Simulation summary

With PBE, we obtain for the CoAg(10$\bar{1}$0) surface [R$\bar{3}$m, rhombohedral] (4.7 Å thin film) a nearest-neighbor distance averaged over all atoms of 2.456 Å, a film thickness t from the outermost nuclear positions of 3.459 Å and a minimum atomic pair distance r$_{min}$ of 2.235 Å. Calculations on the CoCu(11$\bar{2}$0) surface [P$\bar{6}$m2, hexagonal] (3.7 Å thin film) with PBEsol yield a nearest-neighbor distance averaged over all atoms of 2.313 Å, a film thickness t from the outermost nuclear positions of 2.422 Å and a minimum atomic pair distance r$_{min}$ of 2.129 Å. With PBE, we obtain for the ordered CuGa$_{0.5}$Al$_{0.5}$O$_2$(010) surface [C2/m, monoclinic] (4.4 Å thin film) a nearest-neighbor distance averaged over all atoms of 1.841 Å, a film thickness t from the outermost nuclear positions of 3.093 Å and a minimum atomic pair distance r$_{min}$ of 1.769 Å. With LDA, we obtain for the (110) surface of NbP [I41md] (10.5 Å film) a nearest-neighbor distance averaged over all atoms of 2.452 Å, a film thickness t from the outermost nuclear positions of 9.400 Å and a minimum atomic pair distance r$_{min}$ of 2.360 Å. Calculations on the Mn$_3$Pt(0001) surface [P6$_3$/mmc, hexagonal] (7.9 Å thin film) with LDA (remark: doubtful) yield a nearest-neighbor distance averaged over all atoms of 2.323 Å, a film thickness t from the outermost nuclear positions of 5.957 Å and a minimum atomic pair distance r$_{min}$ of 2.247 Å. With LDA, we obtain for a (100) film of HgZnF4 (about 10 Å thick ({110} on the underlying tetragonal axes), with Cl for the outermost F) a nearest-neighbor distance averaged over all atoms of 2.096 Å, a distance between the outermost atomic planes of 10.45 Å and a distance from a substituted site to the nearest host atom in the film of 2.286 Å. Calculations on the In$_3$As$_2$Sb(11$\bar{2}$0) surface [P3m1, trigonal] (4.4 Å thin film) with PBEsol yield a nearest-neighbor distance averaged over all atoms of 2.628 Å, a film thickness t from the outermost nuclear positions of 3.152 Å and a minimum atomic pair distance r$_{min}$ of 2.591 Å. Calculations on the Ti$_2$Ag(001) surface [I4/mmm, tetragonal] (17.9 Å thin film) with LDA yield a nearest-neighbor distance averaged over all atoms of 2.782 Å, a film thickness t from the outermost nuclear positions of 15.70 Å and a minimum atomic pair distance r$_{min}$ of 2.738 Å. With PBE, we obtain for the (010) surface of Be3Zn3S4Se2 [Cm] (11.2 Å film) a nearest-neighbor distance averaged over all atoms of 2.159 Å, a film thickness t from the outermost nuclear positions of 9.732 Å and a minimum atomic pair distance r$_{min}$ of 2.026 Å. With PBEsol, we obtain for the (0001) surface of α-Zr [P63/mmc] (12.8 Å film) a nearest-neighbor distance averaged over all atoms of 3.048 Å, a film thickness t from the outermost nuclear positions of 10.01 Å and a minimum atomic pair distance r$_{min}$ of 3.015 Å. Calculations on the (010) surface of BiSeI [Pnma] (6.3 Å film) with r2SCAN yield a nearest-neighbor distance averaged over all atoms of 2.783 Å, a film thickness t from the outermost nuclear positions of 4.445 Å and a minimum atomic pair distance r$_{min}$ of 2.524 Å. With PBE, we obtain for the In$_2$AlP$_2$As(11$\bar{2}$0) surface [P3m1, trigonal] (4.2 Å thin film) a nearest-neighbor distance averaged over all atoms of 2.438 Å, a film thickness t from the outermost nuclear positions of 2.966 Å and a minimum atomic pair distance r$_{min}$ of 2.308 Å. With PBE, we obtain for the (11-20) surface of Nb3W2Mo [P3m1] (6.8 Å film) a nearest-neighbor distance averaged over all atoms of 2.735 Å, a film thickness t from the outermost nuclear positions of 4.643 Å and a minimum atomic pair distance r$_{min}$ of 2.699 Å. With PBEsol, we obtain for the (110) surface of MnPtSb [F-43m] (6.5 Å film) a nearest-neighbor distance averaged over all atoms of 2.603 Å, a film thickness t from the outermost nuclear positions of 4.703 Å and a minimum atomic pair distance r$_{min}$ of 2.519 Å. With PBEsol, we obtain for the Ni$_2$GaAs(010) surface [Pmc2$_1$, orthorhombic] (17.0 Å thin film) a nearest-neighbor distance averaged over all atoms of 2.316 Å, a film thickness t from the outermost nuclear positions of 15.39 Å and a minimum atomic pair distance r$_{min}$ of 2.227 Å. Calculations on the ordered In$_{0.2}$Ga$_{0.4}$Al$_{0.4}$P(100) surface [Imm2, orthorhombic] (3.9 Å thin film) with PBEsol yield a nearest-neighbor distance averaged over all atoms of 2.312 Å, a film thickness t from the outermost nuclear positions of 3.740 Å and a minimum atomic pair distance r$_{min}$ of 2.278 Å. With r2SCAN+D3(BJ), we obtain for a sheet of CdSnS2 [R3m] (1 layer) a nearest-neighbor distance averaged over all atoms of 2.540 Å, a distance between the outermost atomic planes of 4.861 Å and a lattice parameter a of 4.073 Å. With PBE, we obtain for a (010) film of TaW (~9 Å thick ({110} of the parent cubic lattice), outermost Ta replaced by Nb) a nearest-neighbor distance averaged over all atoms of 2.740 Å, a distance between the outermost atomic planes of 6.995 Å and a distance from a substituted site to the nearest host atom in the film of 2.795 Å. With LDA, we obtain for the hexagonal ZnS(10$\bar{1}$0) surface (6.5 Å thin film) a nearest-neighbor distance averaged over all atoms of 2.214 Å, a film thickness t from the outermost nuclear positions of 4.659 Å and a minimum atomic pair distance r$_{min}$ of 2.178 Å. Calculations on a sheet of HfSnS$_2$Se$_2$ [P2/m, monoclinic] (1-layer) with r2SCAN+D3(BJ) yield a nearest-neighbor distance averaged over all atoms of 2.599 Å, a distance between the outermost atomic planes of 3.199 Å, a lattice parameter a of 3.701 Å and a lattice constant b of 6.525 Å. With PBE, we obtain for the ordered W$_{0.75}$Mo$_{0.25}$Si$_2$(010) surface [Cmmm, orthorhombic] (3.9 Å thin film) a nearest-neighbor distance averaged over all atoms of 2.519 Å, a film thickness t from the outermost nuclear positions of 2.497 Å and a minimum atomic pair distance r$_{min}$ of 2.467 Å. With r2SCAN, we obtain for the Hf$_2$Ni$_3$Si$_4$(110) surface [Cmce, orthorhombic] (7.2 Å thin film) a nearest-neighbor distance averaged over all atoms of 2.358 Å, a film thickness t from the outermost nuclear positions of 6.458 Å and a minimum atomic pair distance r$_{min}$ of 2.234 Å. Calculations on the (0001) surface of Mn3Sn [P63/mmc] (8.5 Å film) with PBEsol yield a nearest-neighbor distance averaged over all atoms of 2.518 Å, a film thickness t from the outermost nuclear positions of 6.916 Å and a minimum atomic pair distance r$_{min}$ of 2.424 Å. With PBEsol, we obtain for the YSc$_4$N$_5$(100) surface [C2/m, monoclinic] (13.9 Å thin film) a nearest-neighbor distance averaged over all atoms of 2.139 Å, a film thickness t from the outermost nuclear positions of 12.49 Å and a minimum atomic pair distance r$_{min}$ of 2.003 Å. Calculations on a sheet of ordered Sb$_2$Se$_{0.5}$Te$_{2.5}$ [C2/m, monoclinic] (1-layer) with r2SCAN+D3(BJ) yield a nearest-neighbor distance averaged over all atoms of 2.993 Å, a distance between the outermost atomic planes of 7.386 Å, a lattice parameter a of 4.218 Å and a lattice constant b of 7.306 Å. With PBEsol, we obtain for the Tl$_2$BiSbSe$_4$(010) surface [C2/m, monoclinic] (6.3 Å thin film) a nearest-neighbor distance averaged over all atoms of 2.901 Å, a film thickness t from the outermost nuclear positions of 4.272 Å and a minimum atomic pair distance r$_{min}$ of 2.763 Å. With LDA, we obtain for the BiSb(11$\bar{2}$0) surface [R3m, rhombohedral] (8.8 Å thin film) a nearest-neighbor distance averaged over all atoms of 2.961 Å, a film thickness t from the outermost nuclear positions of 6.996 Å and a minimum atomic pair distance r$_{min}$ of 2.956 Å. Calculations on the (11-20) surface of InGaAsSb [R3m] (6.4 Å film) with LDA yield a nearest-neighbor distance averaged over all atoms of 2.549 Å, a film thickness t from the outermost nuclear positions of 5.128 Å and a minimum atomic pair distance r$_{min}$ of 2.448 Å. With PBEsol, we obtain for a sheet of HfSn$_2$STe$_4$Se a nearest-neighbor distance averaged over all atoms of 2.730 Å, a distance between the outermost atomic planes of 3.984 Å, a lattice parameter a of 3.784 Å, a lattice constant b of 20.92 Å, an average distance between Se and its 3 nearest neighbours of 2.713 Å and an average distance between Te and its 3 nearest neighbours of 2.925 Å. With PBEsol, we obtain for the CsZrBr$_3$(10$\bar{1}$0) surface [P6$_3$/mmc, hexagonal] (13.8 Å thin film) a nearest-neighbor distance averaged over all atoms of 2.927 Å, a film thickness t from the outermost nuclear positions of 11.69 Å and a minimum atomic pair distance r$_{min}$ of 2.753 Å. Calculations on a sheet of Sn$_2$GeTe$_2$Se$_4$ with PBE yield a nearest-neighbor distance averaged over all atoms of 2.724 Å, a distance between the outermost atomic planes of 3.752 Å, a lattice parameter a of 3.751 Å, a lattice constant b of 20.55 Å, an average distance between Se and its 3 nearest neighbours of 2.695 Å and an average distance between Te and its 3 nearest neighbours of 2.940 Å. Calculations on the ordered In$_{0.5}$Ga$_{0.5}$Sb(010) surface [Cm, monoclinic] (11.3 Å thin film) with PBEsol yield a nearest-neighbor distance averaged over all atoms of 2.881 Å, a film thickness t from the outermost nuclear positions of 9.557 Å and a minimum atomic pair distance r$_{min}$ of 2.730 Å.